r2SCAN predicts that ErAsTe in Pnma has a rms displacement along one axis at 0 K (Er) of 0.033 Å, a rms displacement along one axis at 0 K (As) of 0.041 Å and a rms displacement along one axis at 0 K (Te) of 0.036 Å.